Calculated properties

* adsorbate-free Ru (0001) facet, reacted W(CO)6 (split into C5O5W (on Ru) and CO (on Ru)), adsorbed at a surface density of 0.99 × 10¹⁴ per cm²: r²SCAN on r²SCAN+rVV10 geometries (remark: other products may be lower) Φ (with adsorbate) 5.57 eV